We ran LDA on a F_C center in H-phase Ti2AlC (substituted fraction x = 1/8) and found that its density of electronic states g(E) within roughly 0.4 eV on either side of the Fermi level is 0.460 states/eV per atom.
When a Ni_Co⁰ center in FeCo2PtNi4 (space group Pmmm) (calculated in a cell of 32 atoms) is calculated with PBEsol, the density of electronic states g(E) within roughly 0.4 eV on either side of the Fermi level is 1.124 states/eV per atom, the spin polarisation near the Fermi level is -53.18 %, the total magnetic moment per cell is 35.49 Bohr magnetons and the maximum spin magnetic moment on a single atom is 2.744 Bohr magnetons.
When a Va_Mn⁰ center (4-fold site) in Mn3B2 (space group P4/mbm) (calculated in a cell of 40 atoms) is calculated with PBEsol, the density of electronic states g(E) within roughly 0.4 eV on either side of the Fermi level is 0.905 states/eV per atom, the spin polarisation near the Fermi level is 30.63 %, the total magnetic moment per cell is 27.13 Bohr magnetons and the maximum spin magnetic moment on a single atom is 1.293 Bohr magnetons.
We ran r2SCAN on the (110) face of anti-PbCl2-type Cs2S (13.5 Å thick film) and found that its conduction band minimum below the vacuum level is 0.6 eV.
We ran LDA+U on a Pb_Bi center in a sheet of NiBi2F8 (substituted fraction x = 1/6) (remark: not the ground state) and found that its conduction band minimum below the vacuum level is 8.0 eV.
When a neutral Y-on-Nb antisite in YNbAsO (space group P4/nmm) (32-atom cell, from the pure elements) is calculated with MACE-MPA-0 (machine-learned potential), the E_form is 0.2 eV.
When an O_i⁰ center in Ti3Si2 (space group P4/mbm) (calculated in a cell of 30 atoms) is calculated with PBEsol, the density of electronic states g(E) within roughly 0.4 eV on either side of the Fermi level is 0.614 states/eV per atom.
We ran PBEsol+DMFT on the (110) face of NbWO4 (space group I4_1md) (4.9 Å thick film) and found that its calculated energy gap is 0.0 eV.